Computed values

PdK2Se2 (No. 71) was studied in GGA-PBEsol, where its theoretical direct gap Eg,dir equals 1.296 eV.